Relaxed structures from a DFT study of these cases:
- Sn on Zn's site with added H near the interface of amorphous Al2O3 on ZnO(11-20)
- Sn on Zn's site near the interface of amorphous Al2O3 on ZnO(11-20)

They can include metastable forms and reference structures, such as a clean host or a free molecule. Learned potentials proposed many of the starting structures, and made any amorphous part.

A periodic cell (Al50HO139SnZn63, charge +3), relaxed in r2SCAN:
254
Lattice="11.2082 0 0 0 10.4233 0 0 0 24.4161" pbc="T T T"
Zn 7.522 2.706 0.228
O 3.917 7.164 0.5
O 9.678 1.769 0.563
Zn 3.812 5.162 0.586
O 7.55 10.058 0.591
Zn 9.539 10.234 0.582
Zn 1.844 2.621 0.742
O 7.535 4.601 0.7
O 3.771 2.103 0.821
O 1.844 4.622 0.754
O 9.436 7.295 0.843
Zn 1.98 7.93 0.771
Zn 7.604 7.947 0.824
O 1.993 9.832 0.775
Zn 3.738 0.094 0.908
Zn 9.277 5.266 0.953
O 6.704 2.086 2.197
Zn 10.33 2.541 2.24
Zn 6.617 5.207 2.241
Zn 4.804 7.805 2.226
Zn 6.716 0.136 2.292
O 4.706 4.656 2.269
O 4.867 9.797 2.313
O 10.373 9.787 2.337
Zn 1.016 10.42 2.302
O 1.026 1.983 2.36
Zn 4.865 2.69 2.373
O 10.393 4.534 2.378
O 1.104 7.187 2.424
O 6.656 7.202 2.358
Zn 10.462 7.83 2.417
Zn 1.023 5.235 2.463
Zn 7.603 2.634 3.837
O 3.89 1.975 3.948
O 9.463 1.973 3.928
Zn 2.01 2.583 3.943
O 7.566 4.602 3.923
Zn 3.859 5.234 3.933
O 3.895 7.21 3.897
Zn 7.606 7.807 3.948
O 2.026 9.815 3.944
O 7.605 9.793 3.894
Zn 3.899 10.415 3.905
Zn 9.466 10.421 3.938
O 2.011 4.558 4.009
Zn 9.44 5.179 3.987
O 9.47 7.159 3.994
Zn 2.034 7.845 3.994
O 6.698 1.973 5.523
Zn 4.837 2.611 5.532
Zn 10.413 2.579 5.526
Zn 6.676 5.198 5.537
Zn 4.832 7.798 5.509
O 4.843 9.777 5.532
Zn 1.061 10.415 5.503
Zn 6.706 10.421 5.505
O 1.083 1.963 5.599
O 4.797 4.585 5.571
O 10.413 4.553 5.6
Zn 1.063 5.194 5.595
O 1.086 7.172 5.608
O 6.685 7.174 5.595
Zn 10.42 7.789 5.572
O 10.417 9.774 5.58
Zn 3.874 0.015 7.043
Zn 7.651 2.572 7.117
O 7.628 9.748 7.14
O 2.04 9.768 7.145
O 9.514 1.929 7.194
O 3.904 1.971 7.202
Zn 2.033 2.616 7.17
O 7.617 4.545 7.165
O 2.021 4.576 7.23
Zn 3.882 5.2 7.178
Zn 9.492 5.164 7.213
O 9.5 7.145 7.209
O 3.9 7.184 7.175
Zn 2.026 7.781 7.192
Zn 7.639 7.767 7.181
Zn 9.486 10.377 7.187
Zn 0.954 0.052 8.542
Zn 4.92 2.657 8.709
O 4.837 9.77 8.741
O 6.72 1.91 8.789
Zn 10.432 2.555 8.797
Zn 1.077 5.143 8.836
Zn 6.721 5.184 8.767
O 1.101 7.146 8.844
Zn 4.863 7.682 8.767
Zn 10.425 7.757 8.802
Zn 6.843 10.368 8.778
O 1.142 1.963 8.858
O 10.43 4.521 8.851
O 4.818 4.593 8.853
O 6.726 7.166 8.864
O 10.423 9.744 8.87
O 2.114 9.73 10.206
O 7.631 4.498 10.349
O 9.568 1.843 10.437
O 3.978 1.958 10.442
Zn 7.711 2.53 10.362
O 9.531 7.087 10.415
O 3.942 7.164 10.442
O 7.683 9.708 10.405
Sn 4.026 10.41 10.415
Zn 2.02 2.628 10.477
O 2.033 4.585 10.503
Zn 3.935 5.141 10.518
Zn 9.507 5.095 10.499
Zn 2.042 7.526 10.451
Zn 7.665 7.733 10.493
Zn 9.56 10.28 10.585
H 1.605 10.188 10.896
O 5.027 9.597 11.825
O 6.77 1.848 12.03
Zn 10.597 2.411 12
Zn 6.786 5.077 12.041
O 1.288 1.753 12.114
O 10.508 4.37 12.084
Zn 10.419 7.607 12.071
Zn 4.894 7.657 12.142
Zn 6.829 10.26 12.143
O 4.859 4.554 12.207
Zn 1.112 5.117 12.245
O 6.746 7.054 12.24
O 1.187 7.18 12.195
Zn 4.929 2.565 12.295
O 10.433 9.574 12.286
Zn 0.889 10.401 12.861
O 2.617 9.462 13.131
O 8.018 4.133 13.151
O 9.241 6.524 13.221
O 7.97 9.263 13.299
O 9.317 1.54 13.41
O 3.663 1.622 13.397
Al 7.768 2.448 13.419
O 2.433 4.243 13.415
O 3.7 6.831 13.448
Al 2.23 7.788 13.543
Al 7.838 7.527 13.633
Al 9.657 4.832 13.677
Al 2.177 2.506 13.775
Al 3.951 5.092 13.79
Al 9.488 9.886 14.042
Al 3.786 0.014 14.127
O 0.535 2.883 14.316
O 0.2 5.575 14.372
O 5.417 10.05 14.467
O 11.151 0.235 14.609
O 6.745 1.995 14.758
Al 10.352 1.978 14.854
O 4.902 4.23 14.967
O 1.281 8.135 15.04
O 9.786 8.329 14.986
O 9.531 3.709 15.121
Al 11.024 7.091 15.187
Al 1.292 4.378 15.294
O 7.431 7.19 15.299
Al 6.765 0.267 15.363
O 8.567 0.108 15.531
O 2.609 0.231 15.561
O 2.505 2.903 15.712
O 2.787 5.506 15.716
Al 1.026 9.814 15.768
Al 6.125 3.197 15.92
O 4.934 7.712 16.307
O 6.93 4.777 16.378
Al 3.695 4.072 16.479
Al 6.239 6.433 16.49
Al 8.774 7.581 16.503
O 10.241 1.815 16.621
O 10.277 6.575 16.692
Al 10.075 3.569 16.806
Al 3.225 1.446 16.864
O 4.685 2.551 16.861
O 0.447 4.362 16.904
Al 3.49 6.749 16.993
O 6.357 10.379 17.04
Al 9.502 0.187 17.113
O 0.009 9.789 17.218
O 7.267 2.553 17.295
O 4.706 5.444 17.455
Al 5.068 9.073 17.639
O 1.79 6.834 17.726
O 8.927 8.891 17.728
O 7.394 6.941 17.782
O 3.917 10.41 17.81
Al 7.514 4.195 17.914
Al 0.246 5.932 18.006
O 9.257 4.36 18.17
Al 7.01 1.121 18.259
O 2.123 1.508 18.342
O 2.967 3.969 18.362
O 3.958 7.849 18.483
O 8.7 0.754 18.636
Al 7.688 8.286 18.895
Al 11.096 9.015 18.851
Al 1.424 3.032 18.995
Al 4.558 4.508 18.994
O 10.727 7.276 19.142
Al 2.834 0.102 19.19
O 6.306 4.125 19.214
Al 2.409 7.664 19.179
O 6.191 9.206 19.168
O 1.64 9.225 19.303
O 10.944 2.405 19.395
O 0.574 4.749 19.425
Al 10.048 3.942 19.784
O 6.298 1.476 19.94
Al 9.719 1.27 20.091
O 10.402 9.947 20.181
O 8.676 2.8 20.287
O 2.147 6.675 20.519
O 8.172 7.76 20.489
Al 5.717 10.285 20.505
Al 6.999 3.108 20.562
O 3.914 10.31 20.648
O 4.09 4.787 20.666
Al 2.197 4.874 20.735
Al 9.802 6.978 20.662
O 1.937 3.058 20.756
O 9.548 5.233 20.915
O 6.834 4.405 21.776
O 11.023 7.676 21.781
O 6.658 9.659 21.854
O 1.38 0.2 21.982
O 10.124 1.175 21.951
Al 5.222 5.103 22.028
Al 10.88 9.932 21.953
Al 1.679 2.007 22.131
O 5.425 6.861 22.102
Al 7.088 7.79 22.111
Al 1.568 7.139 22.181
Al 3.121 10.131 22.34
O 1.769 5.295 22.394
Al 8.654 4.954 22.508
O 2.905 8.296 22.546
O 3.305 1.588 22.698
O 8.477 6.799 22.755
O 8.755 3.293 23.058
Al 10.112 2.281 23.337
O 0.675 2.794 23.414
O 4.566 4.19 23.427
Al 4.562 7.929 23.397
O 10.16 9.247 23.45
O 6.121 1.587 23.616
Al 4.551 2.414 23.647
O 10.263 5.318 23.615
Al 10.196 7.393 23.568
O 4.514 9.82 23.559
Al 6.356 10.168 23.611
Al 0.799 5.101 23.808
O 6.372 8.234 23.804
O 0.836 7.003 23.938

A periodic cell (Al50HO139SnZn63, charge +3), relaxed in HSE06:
254
Lattice="11.2082 0 0 0 10.4233 0 0 0 24.4161" pbc="T T T"
Zn 7.548 2.701 0.226
O 9.645 1.777 0.535
O 3.928 7.165 0.486
Zn 3.822 5.159 0.587
O 7.538 10.049 0.598
Zn 9.529 10.237 0.574
Zn 1.838 2.628 0.733
O 1.841 4.638 0.739
O 7.548 4.592 0.698
O 3.767 2.102 0.8
O 9.44 7.306 0.81
Zn 1.991 7.934 0.78
Zn 7.599 7.944 0.829
O 1.995 9.832 0.793
Zn 3.739 0.092 0.91
Zn 9.286 5.275 0.919
O 6.685 2.079 2.201
Zn 10.316 2.537 2.232
Zn 6.618 5.188 2.241
Zn 4.801 7.801 2.244
Zn 6.695 0.131 2.304
O 1.01 1.984 2.34
O 4.701 4.651 2.272
O 6.652 7.192 2.349
O 4.845 9.793 2.326
O 10.357 9.79 2.327
Zn 1.009 10.417 2.322
Zn 4.847 2.682 2.37
O 10.377 4.537 2.357
O 1.091 7.186 2.413
Zn 10.448 7.832 2.408
Zn 1.009 5.23 2.46
Zn 7.578 2.621 3.849
O 3.862 1.964 3.929
O 9.44 1.965 3.91
Zn 1.981 2.57 3.942
O 7.548 4.593 3.931
Zn 3.842 5.221 3.94
O 3.873 7.201 3.899
O 7.577 9.787 3.911
Zn 3.867 10.4 3.927
Zn 9.442 10.41 3.938
O 1.99 4.551 4.004
Zn 9.423 5.17 3.976
O 9.453 7.154 3.976
Zn 2.009 7.834 4.001
Zn 7.584 7.797 3.958
O 1.989 9.806 3.977
O 6.662 1.957 5.522
Zn 4.8 2.593 5.525
Zn 10.375 2.564 5.524
Zn 6.649 5.184 5.547
Zn 4.796 7.777 5.533
Zn 6.666 10.4 5.53
O 1.04 1.944 5.575
O 10.385 4.543 5.593
O 4.77 4.571 5.581
Zn 1.042 5.175 5.601
O 1.057 7.158 5.61
O 6.657 7.164 5.597
Zn 10.389 7.775 5.572
O 4.798 9.758 5.557
O 10.372 9.761 5.587
Zn 1.026 10.392 5.561
Zn 7.595 2.555 7.131
Zn 3.82 10.401 7.082
O 3.854 1.943 7.162
O 9.46 1.922 7.183
Zn 1.977 2.569 7.16
O 1.986 4.54 7.235
O 7.581 4.534 7.183
Zn 9.458 5.15 7.204
Zn 3.85 5.159 7.206
O 3.861 7.146 7.188
O 9.457 7.133 7.202
Zn 1.989 7.765 7.204
Zn 7.595 7.763 7.196
O 7.571 9.746 7.187
O 1.974 9.753 7.217
Zn 9.441 10.368 7.197
Zn 4.841 2.59 8.705
Zn 0.963 10.392 8.744
O 1.057 1.93 8.823
O 6.674 1.907 8.802
Zn 10.375 2.535 8.787
O 10.399 4.509 8.849
Zn 1.058 5.132 8.841
Zn 6.664 5.162 8.778
Zn 4.81 7.654 8.793
Zn 10.388 7.756 8.785
O 4.751 9.722 8.782
Zn 6.732 10.357 8.817
O 4.78 4.541 8.888
O 1.055 7.123 8.854
O 6.682 7.148 8.876
O 10.354 9.739 8.882
O 3.88 1.822 10.318
O 9.458 1.864 10.445
Zn 2.033 2.596 10.364
Zn 7.627 2.573 10.392
O 7.584 4.529 10.39
O 9.482 7.104 10.407
Zn 2.022 7.631 10.425
O 1.942 9.697 10.415
Sn 3.817 10.296 10.433
O 2.033 4.551 10.498
Zn 9.463 5.118 10.46
O 3.898 7.101 10.464
Zn 7.61 7.747 10.493
O 7.585 9.723 10.467
Zn 3.945 5.075 10.594
Zn 9.451 10.296 10.55
H 5.517 1.836 11.238
O 6.295 1.852 11.831
O 4.925 9.537 11.795
O 1.182 1.834 12.021
Zn 10.473 2.454 11.977
Zn 10.411 7.66 12.01
O 10.517 4.424 12.057
Zn 6.747 5.094 12.082
Zn 4.857 7.614 12.143
Zn 1.133 5.167 12.165
O 1.161 7.205 12.204
Zn 1.009 10.28 12.241
Zn 6.674 10.257 12.191
O 6.75 7.094 12.284
O 10.362 9.621 12.264
O 4.84 4.637 12.358
O 8.067 4.199 13.149
O 9.266 6.623 13.234
O 2.569 9.494 13.196
Zn 5.158 2.777 13.283
O 3.555 1.669 13.438
O 7.884 9.368 13.418
O 9.384 1.619 13.512
Al 2.043 2.527 13.464
O 2.373 4.279 13.461
O 3.663 6.881 13.512
Al 2.195 7.823 13.546
Al 9.728 4.95 13.616
Al 7.835 7.591 13.654
Al 3.867 5.16 13.911
Al 9.523 9.91 14.013
Al 8.226 2.819 14.145
Al 3.698 0.066 14.163
O 0.564 2.894 14.343
O 0.161 5.557 14.384
O 5.38 10.226 14.415
O 0 0.152 14.568
O 6.739 2.103 14.737
Al 10.591 1.778 14.873
O 4.865 4.079 14.925
O 9.761 8.361 14.997
O 9.434 3.732 15.123
O 1.269 8.081 15.06
Al 10.988 7.094 15.164
Al 6.81 0.255 15.289
Al 1.335 4.339 15.271
O 7.443 7.182 15.311
O 8.609 0.204 15.529
O 2.612 0.199 15.648
O 2.87 5.498 15.688
Al 1.045 9.762 15.737
O 2.442 2.925 15.928
Al 6.046 3.179 16.045
O 4.97 7.718 16.306
O 6.886 4.76 16.382
Al 6.269 6.45 16.512
Al 8.782 7.599 16.499
O 10.315 1.824 16.606
Al 3.619 4.06 16.619
O 10.271 6.602 16.688
Al 10.119 3.565 16.785
O 0.432 4.425 16.843
Al 3.17 1.462 16.909
O 4.654 2.572 16.979
Al 3.527 6.77 16.989
O 6.373 10.384 16.971
Al 9.53 0.18 17.11
O 0.023 9.781 17.209
O 7.26 2.542 17.294
O 4.704 5.441 17.47
Al 5.083 9.109 17.623
O 1.829 6.828 17.707
O 8.896 8.916 17.695
O 3.953 0.022 17.845
O 7.418 6.926 17.796
Al 7.531 4.191 17.912
Al 0.26 5.951 17.98
O 9.265 4.339 18.127
Al 7.024 1.083 18.246
O 2.15 1.519 18.435
O 2.966 4.026 18.463
O 3.984 7.868 18.466
O 8.729 0.773 18.613
Al 7.705 8.296 18.884
Al 11.151 9.032 18.851
Al 4.591 4.529 19.034
Al 1.433 3.042 19.053
O 10.752 7.302 19.122
O 6.231 9.262 19.13
Al 2.875 0.102 19.222
O 6.331 4.13 19.211
Al 2.438 7.657 19.164
O 1.683 9.22 19.298
O 10.958 2.417 19.385
O 0.556 4.753 19.382
Al 10.063 3.958 19.754
O 6.334 1.479 19.931
Al 9.742 1.283 20.08
O 10.431 9.965 20.158
O 8.699 2.813 20.259
O 2.174 6.668 20.501
O 8.189 7.781 20.472
Al 5.746 10.299 20.505
Al 7.029 3.11 20.556
Al 9.819 6.999 20.645
O 4.136 4.79 20.702
O 3.953 10.305 20.66
O 1.928 3.092 20.798
Al 2.261 4.881 20.757
O 9.559 5.255 20.873
O 6.865 4.402 21.764
O 11.047 7.702 21.753
O 6.673 9.658 21.846
O 10.14 1.178 21.927
Al 10.896 9.938 21.937
O 1.404 0.194 21.965
Al 1.692 1.995 22.142
Al 5.269 5.097 22.058
O 5.453 6.855 22.102
Al 7.104 7.795 22.106
Al 1.588 7.16 22.162
Al 3.147 10.131 22.34
O 1.798 5.326 22.397
Al 8.697 4.966 22.475
O 2.935 8.3 22.521
O 3.326 1.582 22.68
O 8.505 6.807 22.717
O 8.796 3.314 23.025
Al 10.126 2.28 23.321
O 0.686 2.746 23.419
O 4.597 4.178 23.434
Al 4.581 7.929 23.392
O 10.162 9.262 23.424
Al 10.205 7.415 23.548
O 6.136 1.58 23.603
Al 4.566 2.402 23.643
O 10.29 5.343 23.584
O 4.528 9.816 23.561
Al 6.365 10.164 23.609
Al 0.82 5.168 23.807
O 6.39 8.234 23.785
O 0.847 7.043 23.912

A periodic cell (Al50HO139SnZn63, charge +3), relaxed in HSE06:
254
Lattice="11.2082 0 0 0 10.4233 0 0 0 24.4161" pbc="T T T"
Zn 7.534 2.697 0.21
O 3.933 7.157 0.489
O 9.633 1.746 0.564
Zn 3.817 5.153 0.598
O 7.55 10.036 0.586
Zn 9.536 10.209 0.569
O 1.848 4.626 0.741
O 7.559 4.579 0.714
O 3.761 2.079 0.828
Zn 1.839 2.615 0.763
O 9.457 7.28 0.818
Zn 1.99 7.914 0.754
Zn 7.618 7.917 0.801
O 1.998 9.809 0.805
Zn 3.741 0.071 0.897
Zn 9.307 5.247 0.904
O 6.677 2.067 2.22
Zn 10.315 2.52 2.233
Zn 6.619 5.181 2.235
Zn 4.811 7.794 2.222
Zn 6.702 0.122 2.269
O 4.706 4.641 2.285
O 6.661 7.181 2.336
O 4.852 9.784 2.324
O 10.37 9.769 2.33
Zn 1.015 10.404 2.32
O 1.009 1.968 2.372
Zn 4.845 2.674 2.376
O 10.386 4.516 2.363
Zn 1.014 5.219 2.446
O 1.102 7.172 2.412
Zn 10.46 7.813 2.401
Zn 7.585 2.615 3.841
O 9.443 1.952 3.924
Zn 1.99 2.569 3.949
O 7.559 4.583 3.93
Zn 3.844 5.222 3.932
O 3.885 7.199 3.892
Zn 7.599 7.785 3.928
O 7.593 9.772 3.876
Zn 3.875 10.399 3.908
Zn 9.454 10.399 3.923
O 3.867 1.961 3.957
O 1.996 4.548 4.004
Zn 9.432 5.159 3.965
O 9.465 7.141 3.982
Zn 2.021 7.83 3.984
O 2.005 9.8 3.982
O 6.668 1.953 5.537
Zn 4.809 2.595 5.537
Zn 10.388 2.561 5.517
Zn 6.654 5.181 5.527
Zn 4.814 7.787 5.503
Zn 1.037 10.395 5.548
Zn 6.679 10.402 5.462
O 1.053 1.945 5.596
O 10.395 4.536 5.594
O 4.778 4.569 5.578
Zn 1.046 5.179 5.587
O 1.072 7.158 5.608
O 6.667 7.158 5.578
Zn 10.406 7.769 5.561
O 4.812 9.768 5.554
O 10.394 9.751 5.575
Zn 3.809 0.001 7.047
Zn 7.626 2.562 7.116
O 7.617 9.723 7.098
O 9.476 1.91 7.189
O 3.868 1.958 7.21
Zn 1.99 2.592 7.162
O 7.598 4.529 7.164
O 1.993 4.559 7.232
Zn 9.475 5.143 7.201
Zn 3.851 5.183 7.173
O 9.484 7.127 7.212
O 3.879 7.169 7.172
Zn 7.624 7.741 7.158
Zn 2.005 7.778 7.188
O 1.985 9.762 7.213
Zn 9.484 10.358 7.182
Zn 6.698 10.398 8.607
Zn 4.857 2.622 8.734
Zn 4.84 7.695 8.749
O 1.099 1.936 8.841
O 6.677 1.908 8.816
Zn 10.402 2.526 8.779
O 10.414 4.496 8.844
Zn 6.677 5.129 8.755
Zn 1.054 5.162 8.828
O 6.693 7.118 8.84
Zn 10.42 7.748 8.787
O 4.765 9.784 8.763
Zn 1.007 10.398 8.754
O 4.78 4.563 8.858
O 1.091 7.152 8.857
O 10.396 9.732 8.877
O 7.671 9.593 10.198
O 9.486 1.828 10.425
Zn 7.63 2.506 10.418
Zn 2.018 2.654 10.379
O 7.609 4.487 10.356
O 9.559 7.058 10.426
O 3.927 7.184 10.428
Zn 7.683 7.552 10.447
Zn 2.033 7.671 10.436
O 2.053 9.745 10.423
O 3.956 1.909 10.485
O 2.009 4.601 10.489
Zn 9.504 5.056 10.488
Zn 3.894 5.172 10.498
Sn 3.918 10.354 10.46
Zn 9.542 10.282 10.566
H 6.957 9.721 10.839
O 5.258 9.555 11.602
O 1.214 1.816 12.008
Zn 10.513 2.408 11.964
O 10.518 4.366 12.082
Zn 6.774 5.07 12.054
Zn 4.923 7.643 12.079
Zn 10.446 7.632 12.071
O 6.737 1.871 12.171
O 4.853 4.595 12.181
Zn 1.113 5.178 12.239
O 6.783 7.056 12.245
O 1.224 7.244 12.227
O 10.475 9.615 12.209
Zn 4.882 2.625 12.303
Zn 1.108 10.269 12.257
Zn 6.466 10.415 12.831
O 8.039 4.171 13.141
O 9.265 6.54 13.226
O 8.015 9.309 13.185
O 2.756 9.497 13.161
O 2.458 4.226 13.321
O 9.32 1.543 13.429
O 3.588 1.665 13.412
O 3.76 6.856 13.429
Al 2.052 2.521 13.455
Al 7.809 2.513 13.511
Al 7.894 7.582 13.591
Al 2.31 7.834 13.552
Al 9.689 4.848 13.666
Al 3.926 5.107 13.776
Al 9.56 9.979 13.931
Al 3.697 0.128 14.264
O 0.243 5.559 14.341
O 0.62 2.88 14.364
O 5.416 10.216 14.499
O 11.157 0.286 14.571
O 9.928 8.386 14.829
O 6.812 2.041 14.864
Al 10.423 1.974 14.852
O 4.899 4.156 14.885
O 1.364 8.177 15.04
O 9.533 3.684 15.062
Al 11.142 7.096 15.13
O 7.52 7.367 15.322
Al 1.289 4.329 15.362
O 8.537 0.007 15.523
Al 6.783 0.362 15.515
O 2.827 5.54 15.595
O 2.57 0.304 15.655
Al 0.977 9.863 15.728
O 2.448 3.02 16.024
Al 6.164 3.258 15.999
Al 3.784 4.123 16.337
O 6.86 4.896 16.269
O 4.981 7.741 16.333
Al 8.974 7.821 16.289
Al 6.329 6.573 16.439
O 10.158 1.822 16.597
O 10.306 6.695 16.613
Al 9.946 3.577 16.804
O 0.305 4.417 16.847
O 4.687 2.643 16.945
Al 3.168 1.567 16.98
Al 3.47 6.742 16.983
O 6.315 0.115 17.144
Al 9.45 0.204 17.118
O 11.124 9.765 17.195
O 7.301 2.779 17.362
O 4.535 5.363 17.485
O 1.749 6.794 17.672
O 8.729 8.844 17.674
Al 5.012 9.116 17.709
O 3.886 0.043 17.846
Al 7.43 4.621 17.941
Al 0.171 5.92 17.98
O 7.234 6.64 17.985
O 9.192 4.471 18.143
Al 7.038 1.319 18.289
O 3.877 7.865 18.421
O 2.132 1.579 18.485
O 8.68 0.765 18.629
O 2.804 4.134 18.896
Al 7.612 8.134 18.887
Al 11.11 9.041 18.864
Al 1.325 3.063 19.149
Al 4.511 4.524 19.087
O 10.697 7.317 19.102
Al 2.342 7.623 19.133
Al 2.822 0.12 19.241
O 6.268 4.199 19.241
O 6.144 9.112 19.167
O 1.637 9.221 19.28
O 10.863 2.405 19.351
O 0.392 4.752 19.374
Al 9.974 3.968 19.74
O 6.288 1.504 19.946
Al 9.697 1.283 20.104
O 10.393 9.965 20.171
O 8.645 2.8 20.286
Al 6.984 3.165 20.544
O 2.167 6.625 20.477
O 8.174 7.753 20.489
Al 5.74 10.277 20.477
Al 9.809 6.977 20.643
Al 2.348 4.805 20.716
O 3.935 10.302 20.652
O 4.2 4.745 20.815
O 1.757 3.06 20.903
O 9.49 5.251 20.889
O 11.046 7.672 21.743
O 6.891 4.404 21.814
O 6.664 9.657 21.837
Al 10.884 9.917 21.943
O 1.392 0.152 21.987
O 10.144 1.171 21.953
Al 5.301 5.089 22.131
O 5.466 6.846 22.129
Al 1.605 7.112 22.134
Al 7.107 7.788 22.11
Al 1.646 1.95 22.209
Al 3.143 10.108 22.333
O 1.846 5.297 22.384
Al 8.675 4.954 22.489
O 2.94 8.274 22.512
O 3.303 1.562 22.709
O 8.495 6.801 22.759
O 8.802 3.308 23.071
Al 10.118 2.261 23.355
Al 4.58 7.919 23.387
O 10.164 9.231 23.428
O 0.672 2.71 23.503
O 4.637 4.159 23.504
Al 10.216 7.38 23.54
O 6.123 1.564 23.629
O 10.307 5.329 23.577
O 4.521 9.803 23.557
Al 6.364 10.154 23.6
Al 4.552 2.383 23.663
Al 0.845 5.135 23.777
O 6.387 8.242 23.791
O 0.862 7.014 23.896
